Q: What does DFT-r2SCAN give for Sc₂ZnGe₂ (P4/mbm, tetragonal)?
A: The electronic DOS at the Fermi energy is 0.33 per eV per atom.

Task: estimate the DFT-r2SCAN result for Zr3TaZn8 (R3m).
Answer: electronic DOS at the Fermi energy 0.39 per eV per atom

Task: estimate the DFT-r2SCAN result for Sc₂CuZn₁₆ (R3m, rhombohedral).
Answer: electronic DOS at the Fermi energy 0.28 per eV per atom

Q: What does DFT-r2SCAN give for CaPd₂ (P6₃/mmc, hexagonal)?
A: The electronic DOS at the Fermi energy is 0.31 per eV per atom.

Q: What does DFT-r2SCAN give for La₃AuIn₃ (C2/m, monoclinic)?
A: The electronic DOS at the Fermi energy is 0.61 per eV per atom.

Q: What does DFT-r2SCAN give for Pr₅Co₂B₆ (R3̄m, rhombohedral)?
A: The electronic DOS at the Fermi energy is 0.28 per eV per atom.

Task: estimate the DFT-r2SCAN result for Hf₂Sb (I4/mmm, tetragonal).
Answer: electronic DOS at the Fermi energy 0.49 per eV per atom

Q: What does DFT-r2SCAN give for VAlB (Cmcm, orthorhombic)?
A: The electronic DOS at the Fermi energy is 0.52 per eV per atom.

Task: estimate the DFT-r2SCAN result for MoRh4Pt7 (P-1).
Answer: electronic DOS at the Fermi energy 1.28 per eV per atom

Task: estimate the r2SCAN+rVV10 result for CaYbSbI (R3m).
Answer: electronic DOS at the Fermi energy 0.30 per eV per atom

Q: What does r2SCAN+rVV10 give for Tl₃YbSe₃ (P2₁/m, monoclinic)?
A: The electronic DOS at the Fermi energy is 0.41 per eV per atom.

Task: estimate the DFT-r2SCAN result for Ca₂In₅Sn₅ (P1̄, triclinic).
Answer: electronic DOS at the Fermi energy 0.44 per eV per atom

Q: What does DFT-r2SCAN give for ordered SrPt₃Sb₀.₅As₀.₅ (Pmmn, orthorhombic)?
A: The electronic DOS at the Fermi energy is 0.37 per eV per atom.

Q: What does DFT-r2SCAN give for Ca2ScPt4Ge3 (P-4m2)?
A: The electronic DOS at the Fermi energy is 0.56 per eV per atom.

Q: What does DFT-r2SCAN give for ZrPd₆Al₅ (Cmmm, orthorhombic)?
A: The electronic DOS at the Fermi energy is 0.35 per eV per atom.

Task: estimate the DFT-r2SCAN result for LiMnIn₄S₈ (Cm, monoclinic).
Answer: electronic DOS at the Fermi energy 0.015 per eV per atom